First-principles data

Crystal & Case & Method & Remark & Shortest Hf_ads–W_surf bond distance [angstrom] \\
\hline
HfI$_4$ adsorbate on the clean (110) surface of tungsten & coverage 0.88 per nm², intact & rev-vdW-DF2 & partly dissociated, with a bond stretched by over 18% & 2.76 \\